Calculated properties

A S-site vacancy in sulvanite-type copper tantalum sulfide (under the most favorable growth conditions for the defect) was studied in r2SCAN with HSE06 band edges, where its defect formation energy with E$_{F}$ halfway between the VBM and CBM equals 3.17 eV.
Within r2SCAN+rVV10 with HSE06 band edges, Tm at the In position in BaIn$_{2}$Se$_{4}$ (space group Fddd) (Wyck. 32h, x/a = 0.09, y/b = 0.3, z/c = 0.25, allowed chemical potentials that minimize the defect's E$_{f}$) is found to have a defect formation energy with E$_{F}$ halfway between the VBM and CBM of 0.94 eV.
Within r2SCAN+rVV10 with HSE06 band edges, F on S's site in HgCd2SeS2 (space group Cmc21) (in the growth that favours it most) is found to have a defect formation energy with E$_{F}$ halfway between the VBM and CBM of 0.58 eV.
Interstitial Cs in CsSbPo2 (space group P21/c) (in the growth that favours it most) was studied in r2SCAN+rVV10 with HSE06 band edges, where its defect formation energy with E$_{F}$ halfway between the VBM and CBM equals 1.06 eV.